When the reaction AlI* + H* → Al* + HI* on Al/Ni-terminated NiAl(110) is calculated with harmonic transition-state theory on RPBE//rev-vdW-DF2 (remark: only an estimate, as no saddle converged), the log10 k$_{fwd}$ (s⁻¹ per site, unit coverages) at 200 °C is -9.8, the log10 k$_{fwd}$ (s⁻¹ per site, unit coverages) at 300 °C is -5.6, the log10 k$_{fwd}$ (s⁻¹ per site, unit coverages) at 400 °C is -2.7 and the log10 k$_{b}$ (s⁻¹ per site, unit coverages) at 300 °C is 11.7. We ran harmonic transition-state theory on RPBE//rev-vdW-DF2 on the reaction CHNH2* → NH2* + CH* on Ru(10-15) and found that its log10 k$_{fwd}$ (s⁻¹) at 200 °C is 4.4, its log10 k$_{fwd}$ (s⁻¹) at 300 °C is 6.0, its log10 k$_{fwd}$ (s⁻¹) at 400 °C is 7.2 and its log10 k$_{b}$ (s⁻¹ per site, unit coverages) at 300 °C is -4.7. When Ti(CH$_{3}$C(CH$_{2}$)CH$_{3}$)(CH$_{3}$)Cl$_{2}$* → Ti(CH$_{3}$)Cl$_{2}$* + CH$_{3}$C(CH$_{2}$)CH$_{3}$* on the Al-terminated γ-TiAl(110) surface is calculated with harmonic transition-state theory on optB88-vdW//rev-vdW-DF2 (remark: the same calculation in rev-vdW-DF2 missed its lab check on barriers; no saddle, as the path falls straight to the products), the log10 k$_{fwd}$ (s⁻¹) at 200 °C is 12.8, the log10 k$_{fwd}$ (s⁻¹) at 300 °C is 13.1, the log10 k$_{fwd}$ (s⁻¹) at 400 °C is 13.1 and the log10 k$_{b}$ (s⁻¹ per site, unit coverages) at 300 °C is 10.6. We ran harmonic transition-state theory on rev-vdW-DF2 on the reaction Mo(PhEt)* + O* → Mo* + cyclo[C(CH2CH3)(O)CHCHCHCHCH]* on Mo(110) (PhEt: ethylbenzene) (remark: this method missed its lab check on barriers; the saddle is only one stage's, and another may be higher; the barrier may be far too high, as the path may not begin at the reactant's lowest pose; DFT didn't follow the whole path) and found that its log10 k$_{fwd}$ (s⁻¹ per site, unit coverages) at 200 °C is -18.4, its log10 k$_{fwd}$ (s⁻¹ per site, unit coverages) at 300 °C is -13.0, its log10 k$_{fwd}$ (s⁻¹ per site, unit coverages) at 400 °C is -9.3 and its log10 k$_{b}$ (s⁻¹ per site, unit coverages) at 300 °C is 3.5. We ran harmonic transition-state theory on r²SCAN+rVV10//rev-vdW-DF2 on the reaction Rh(acac)(cod)* → Rh(cyclo[CH2CH2CHCHCH2CHCHCH])(acac)* + H* on Rh(111) precovered with 0.6 acac per nm² (1.57 nm² cell, acac: acetylacetonate, cod: 1,5-cyclooctadiene) (remark: the same calculation in rev-vdW-DF2 missed its lab check on clean surfaces' barriers; the slab's lower magnetic state isn't used; may be too fast, as any rise to the separated fragments isn't counted) and found that its log10 k$_{fwd}$ (s⁻¹) at 200 °C is 6.6, its log10 k$_{fwd}$ (s⁻¹) at 300 °C is 7.8, its log10 k$_{fwd}$ (s⁻¹) at 400 °C is 8.6 and its log10 γ (reaction probability per gas-phase collision with the surface, no blocking by the layer, 300 °C) is 0.0. When the surface reaction (CH$_{3}$)$_{3}$CN_ads → CH$_{3}$C(CH$_{2}$)(CH$_{3}$)N_ads + H_ads on tetragonal MoSi$_{2}$(110) terminated by both Mo and Si atoms is calculated with harmonic transition-state theory on r²SCAN+rVV10//rev-vdW-DF2 (remark: the same calculation in rev-vdW-DF2 missed its lab check on barriers), the log10 k$_{fwd}$ (s⁻¹) at 200 °C is 0.7, the log10 k$_{fwd}$ (s⁻¹) at 300 °C is 2.7, the log10 k$_{fwd}$ (s⁻¹) at 400 °C is 4.1 and the log10 k$_{b}$ (s⁻¹ per site, unit coverages) at 300 °C is 7.1. When the reaction cyclo[CH2CH2CH2CHCHCH]* → chd* + H* on Si-terminated C49-TiSi2(021) (axes a < c < b) (chd: 1,3-cyclohexadiene) is calculated with harmonic transition-state theory on optB88-vdW//rev-vdW-DF2 (remark: the same calculation in rev-vdW-DF2 missed its lab check on barriers; the surface itself rearranges), the log10 k$_{fwd}$ (s⁻¹) at 200 °C is 3.5, the log10 k$_{fwd}$ (s⁻¹) at 300 °C is 5.4 and the log10 k$_{fwd}$ (s⁻¹) at 400 °C is 6.7. We ran harmonic transition-state theory on r²SCAN+rVV10//rev-vdW-DF2 on hydrogen abstraction from CH$_{3}$OH* by iPr-amd* yielding CH$_{3}$O* and HiPr-amd* on the (0001) surface of cobalt (HiPr-amd: N,N'-diisopropylacetamidine, iPr-amd: N,N'-diisopropylacetamidinate) (remark: the same calculation in rev-vdW-DF2 missed its lab check on barriers) and found that its log10 k$_{fwd}$ (s⁻¹ per site, unit coverages) at 200 °C is 8.5, its log10 k$_{fwd}$ (s⁻¹ per site, unit coverages) at 300 °C is 9.1, its log10 k$_{fwd}$ (s⁻¹ per site, unit coverages) at 400 °C is 9.4 and its log10 k$_{b}$ (s⁻¹ per site, unit coverages) at 300 °C is 7.7. We ran harmonic transition-state theory on r²SCAN+rVV10//rev-vdW-DF2 on the reaction BH2Cl* → BHCl* + H* on W(110) (remark: the same calculation in rev-vdW-DF2 missed its lab check on barriers) and found that its log10 k$_{fwd}$ (s⁻¹) at 200 °C is 9.7, its log10 k$_{fwd}$ (s⁻¹) at 300 °C is 10.5, its log10 k$_{fwd}$ (s⁻¹) at 400 °C is 11.0, its log10 k$_{b}$ (s⁻¹ per site, unit coverages) at 300 °C is 7.4 and its log10 of the probability of reaction per surface impingement from the gas at 300 °C is 0.0. When the reaction cyclo[C(CH2CH3)(Si)CHCHCHCH]* → (EtCp)* + Si* on Ru/Si-terminated CsCl-type RuSi(110) is calculated with harmonic transition-state theory on optB88-vdW//rev-vdW-DF2 (remark: the same calculation in rev-vdW-DF2 missed its lab check on barriers), the log10 k$_{fwd}$ (s⁻¹) at 200 °C is 8.3, the log10 k$_{fwd}$ (s⁻¹) at 300 °C is 9.3, the log10 k$_{fwd}$ (s⁻¹) at 400 °C is 10.0 and the log10 k$_{b}$ (s⁻¹ per site, unit coverages) at 300 °C is 9.5. When the reaction CH2C(N)CHO* → CH2C(N)CO* + H* on Cu(111) is calculated with harmonic transition-state theory on optB88-vdW//rev-vdW-DF2 (remark: the same calculation in rev-vdW-DF2 missed its lab check on barriers), the log10 k$_{fwd}$ (s⁻¹) at 200 °C is 0.3, the log10 k$_{fwd}$ (s⁻¹) at 300 °C is 2.5, the log10 k$_{fwd}$ (s⁻¹) at 400 °C is 4.1 and the log10 k$_{b}$ (s⁻¹ per site, unit coverages) at 300 °C is 9.2. We ran harmonic transition-state theory on RPBE//rev-vdW-DF2 on the dissociation of adsorbed PO into adsorbed O and P on Al-terminated Al$_{3}$Ti(110) (remark: the saddle is mainly another motion than the bond's breaking) and found that its log10 k$_{fwd}$ (s⁻¹) at 200 °C is 11.3, its log10 k$_{fwd}$ (s⁻¹) at 300 °C is 11.5, its log10 k$_{fwd}$ (s⁻¹) at 400 °C is 11.7 and its log10 k$_{b}$ (s⁻¹ per site, unit coverages) at 300 °C is -2.5.